[DFT-r2SCAN] Nb2V2C3 [C2/m], (001) surface, 5.0 Å film: surface formation energy = 2.39 J m-2
[evGW@r2SCAN] stibnite antimony trisulfide [Pnma]: computed largest energy gap near the Fermi level = 1.728 eV, computed energy separation between the highest filled and lowest empty states = 1.728 eV; vs experimental value: band gap = 1.72 eV (stibnite)
[DFT-PBEsol] scandium oxide (Sc6O5) [C2/m], neutral missing oxygen atom (v_{O}) (site 2 of 3), calculated in a cell of 33 atoms: DOS near E_F (about ±0.4 eV) = 0.507 states/eV per atom
[SOGGA] ordered Sc0.875Al0.125N [Pmmm], oxygen-on-nitrogen substitution (O_{N}) (site 1 of 4), 1 in every 16 substituted: substitution energy = -3.02 eV